Simulation summary

formula; space group; method; ΔE_coh (DMC − DFT) [eV atom⁻¹]
KBePO4; Pna21; diffusion Monte Carlo on cohesion (with LDA's fixed nodes, against r2SCAN); -0.06
MgAl2SiN4; Pmn21; diffusion Monte Carlo on cohesion (with LDA's fixed nodes, against r2SCAN+rVV10); -0.11
TeSeO4; Ima2; diffusion Monte Carlo on cohesion (with LDA's fixed nodes, against r2SCAN); -0.16
Si2ON2; Cmc21; diffusion Monte Carlo on cohesion (with LDA's fixed nodes, against r2SCAN); 0.08
cubic BN; -; diffusion Monte Carlo on cohesion (with LDA's fixed nodes, against r2SCAN); 0.01
Rb2Te; P63/mmc; diffusion Monte Carlo on cohesion (with LDA's fixed nodes, against r2SCAN); 0.08
Ca4Al6O12Te; I-43m; diffusion Monte Carlo on cohesion (with LDA's fixed nodes, against r2SCAN); -0.05
NaSb; P21/c; diffusion Monte Carlo on cohesion (with LDA's fixed nodes, against r2SCAN); -0.01
RbK2(CO3)F; C2; diffusion Monte Carlo on cohesion (with LDA's fixed nodes, against r2SCAN); -0.03